Calculated properties

[HSE06 on r2SCAN geometries] amorphous In-Ga-Zn-O (In:Ga:Zn = 1:2:1), O atom (bonded to 1 In, 2 Ga and 1 Zn; 3.58 Å from the defect) at interstitial H (charge -1; as H on metal; nearest metals Ga at 1.6 Å, In at 2.1 Å, Zn at 2.9 Å, Zn at 3.4 Å and Zn at 3.4 Å) (remark: such values missed their lab check; a learned potential made the glass; usually not the lowest form at this charge; includes a lasting rearrangement of the glass): quadrupole coupling C_Q of ¹⁷O = 4.08 MHz